Calculated properties

## gas-phase protolysis Pt(CH3)(cod)Cl + HCl → Pt(cod)Cl2 + CH4, cod: 1,5-cyclooctadiene
ωB97M-V//ωB97X-D3(BJ) results
ratio of the Eckart tunneling-corrected to the uncorrected rate constant for the highest TS at 100 °C: 1.7
ratio of the Eckart tunneling-corrected to the uncorrected rate constant for the highest TS at 200 °C: 1.4
ratio of the Eckart tunneling-corrected to the uncorrected rate constant for the highest TS at 300 °C: 1.3
ratio of the Eckart tunneling-corrected to the uncorrected rate constant for the highest TS at 400 °C: 1.2

## cubic diamond (C), Bi substitutional ($\mathrm{Bi_{C}}$), charge state q = 0, spin S = 1/2, defect density 1×10²⁰ cm⁻³
r2SCAN + T-matrix and Boltzmann transport results
remark: this method missed its lab check; leaves out scattering by the defect's spin or reorientation
average inverse phonon lifetime due to defects at 4 THz: 1800 ns⁻¹
average inverse phonon lifetime due to defects at 6 THz: 52 ns⁻¹
average inverse phonon lifetime due to defects at 8 THz: 49 ns⁻¹
average inverse phonon lifetime due to defects at 12 THz: 86 ns⁻¹
average inverse phonon lifetime due to defects at 16 THz: 130 ns⁻¹
average inverse phonon lifetime due to defects at 24 THz: 130 ns⁻¹

## (111) face of silicon whose topmost atoms each carry a single chlorine atom, O atom (in O2Ru; bonded to Ru) of reacted RuO4 (split into ClO2Ru (with Cl from the slab, on Si) and 2 × O (on Si)), surface coverage 0.87 nm⁻²
HSE06 ΔSCF on r2SCAN+rVV10 geometries results
remark: its lab check passed, but had no case like this; other products may be lower; less sure, as electrons probably drifted into a level that the hole pulls down
E$_{B}$(O 1s) (adsorbate-free surface E$_{vac}$ = 0, calibrated to one experimental line): 537.16 eV

## amorphous gallium-zinc oxide (2:1 Ga:Zn), O atom (neighbours Ga at 1.99 Å (which has 5 O), Zn at 1.99 Å (4 O), Ga at 2.02 Å (5 O), Zn at 2.13 Å (4 O)), quenched structure 4, no defects, broadening of 1 eV, energy axis shifted so the ZnO peak matches experiment
LAK with a full core hole on r2SCAN geometries results
remark: not checked against measurements; a learned potential made the glass
X-ray absorption cross-section σ at O K-edge peak 1 of 2: 1.50 Mb
maximum cross-section σ$_{max}$ of O K-edge absorption peak 2 of 2: 0.60 Mb

## amorphous Ga-Zn oxide (Ga:Zn = 1:1), Ga atom (bonded to 5 O; 3.93 Å from the defect) at an O vacancy (charge +2; the missing O was bonded to 2 Ga and 1 Zn; nearest metals Ga at 2.7 Å, Ga at 3.2 Å, Ga at 3.3 Å, Zn at 3.4 Å and Ga at 3.5 Å)
HSE06 on r2SCAN geometries results
remark: such values missed their lab check; a learned potential made the glass; includes a lasting rearrangement of the glass
⁷¹Ga NMR quadrupolar coupling parameter C_Q: 18.7 MHz

## amorphous In-Ga-Zn oxide (In:Ga:Zn = 3:1:2), In atom (with a share of the trapped electrons; neighbours O at 2.17, 2.26, 2.30 and 2.36 Å; nearest metal Zn at 2.75 Å; 2.96 Å from the defect) at interstitial H (charge -1; as a hydroxyl; nearest metals In at 2.5 Å, In at 2.6 Å, Zn at 2.6 Å, Zn at 2.7 Å and Zn at 2.7 Å)
LAK on r2SCAN geometries results
remark: such values missed their lab check, which had only other elements; a learned potential made the glass; metals trap two of the electrons, and in HSE06 such forms are almost never as stable as charge +1; includes a lasting rearrangement of the glass
¹¹⁵In quadrupole coupling C_Q (eQV_zz/h): -249 MHz
quadrupolar asymmetry: 0.77

## 2H-WS2 (space group P63/mmc), Ti on W's site, 2H polytype, at the measured lattice, charge 0, atom: Ti with 6 S at 2.40 Å, part of the defect
PBEsol ΔSCF on r2SCAN geometries results
remark: such values missed their lab check, which had only other elements; less sure, as charge may have moved towards the hole
Ti 2p BE shift referenced to the titanium-on-tungsten defect with charge -2: 0.85 eV

## gaseous AsCl(OiPr), name: chloro(isopropoxo)arsenic
ωB97M-V//ωB97X-D3(BJ) results
remark: not checked against measurements
first adiabatic ionization energy: 7.50 eV

## AlN (space group P63mc), cleavage through a sheet of Sn on Al sites in the (10-10) plane, wurtzite structure, 1.62 Sn per nm² or 1 per 4 primitive cells of the plane, neutral cell, cut between atomic planes 1.79 Å apart, with Al and N outermost on both sides
r2SCAN meta-GGA results
remark: on a k-mesh that may miss the band edges
calculated band gap at a rigid opening of 0.25 Å: 0.64 eV
calculated band gap at a rigid opening of 0.45 Å: 0.69 eV
calculated band gap at a rigid opening of 0.65 Å: 0.73 eV
calculated band gap at a rigid opening of 0.9 Å: 0.75 eV
calculated band gap at a rigid opening of 1.4 Å: 0.72 eV
calculated band gap at a rigid opening of 2.2 Å: 0.71 eV

## amorphous InGaZnO$_{4}$ surface with 6.9 OH groups per square nanometer, reaction O-H* + SnBr4 → O-SnBr3* + HBr (first ligand exchange), slab area 1.16 nm² per cell
HSE06-D3(BJ)//r2SCAN+rVV10 results
remark: one patch of a glass that a learned potential made
calculated thin-slab band gap including surface states before the reaction: 3.01 eV
highest occupied level of the slab relative to the vacuum level before the reaction: -6.69 eV
slab LUMO energy relative to vacuum before the reaction step: -3.68 eV

## the reaction Al(CH3)Cl2* → Al(CH3)Cl* + Cl* on Rh(100)
rev-vdW-DF2 results
remark: this method puts whole depositions too far uphill
Δ$_{r}$E for separately adsorbed species: -0.41 eV

## SiH2CH3 adsorbed on Si-terminated MnP-type RhSi(011) (axes b < a < c) precovered with 4.4 PF3 per nm², cell cross-section 1.58 nm^2
rev-vdW-DF2 results
Bader net charge Q$_{ads}$: 0.16 e
work function change upon adsorption, ΔΦ: -0.21 eV
highest harmonic wavenumber of the adsorbate: 3089 cm⁻¹

## NH3 adsorbed on Ru(0001) precovered with 6.9 CH3 per nm², 1.02 nm² cell
RPBE//rev-vdW-DF2 results
remark: the same calculation in rev-vdW-DF2 missed its lab check on clean surfaces
adsorbate binding energy (negative = attractive): -0.14 eV
adsorption energy difference from the bare surface (positive if weaker): 0.50 eV

## amorphous In-Ga-Zn-O (In:Ga:Zn = 2:1:2), O atom (bonded to 3 In and 1 Ga; 2.81 Å from the defect) at an O vacancy holding one H (charge -1; as H on metal; the missing O was bonded to 2 In and 1 Ga; nearest metals Ga at 1.6 Å, In at 1.6 Å, In at 2.8 Å, Ga at 3.2 Å and Zn at 3.5 Å)
r2SCAN meta-GGA results
remark: such values missed their lab check; a learned potential made the glass; it may ionize in a larger cell; metals trap two of the electrons, and in HSE06 such forms are almost never as stable as charge +1
oxygen-17 quadrupolar coupling C_Q: 1.75 MHz
quadrupolar asymmetry: 0.13

## Ge dangling bond with two Ge and one O back bonds near the Ge(001)/Al$_{2}$O$_{3}$ interface, 0.9 Å into the Ge from interface 1, the upper (001) face of Ge against Al2O3, total charge 0, reaction: Ge• + H2 → Ge-H + H
r2SCAN+rVV10 results
remark: one path at one site in one model; not checked against measurements
total-energy change from separated reactants to separated products: 1.51 eV

## amorphous In-Ga-Zn-O (In:Ga:Zn = 3:1:1), Ga atom (bonded to 4 O at 1.82 to 1.89 Å), defect-free, melt-quenched sample 7
r2SCAN meta-GGA results
remark: such values missed their lab check; a learned potential made the glass; the sign means little, as η is near 1
⁷¹Ga NMR quadrupolar coupling parameter C_Q: -13.9 MHz
quadrupolar asymmetry: 0.93